Crystal; Space group; System; Theory; Remark; Electron band mass [m0]
Ge6SeTe5; Cm, no. 8; under biaxial strain of -2% in the (001) plane; DFT (PBEsol); doubtful: the gap is so narrow that the bands may be inverted; 0.16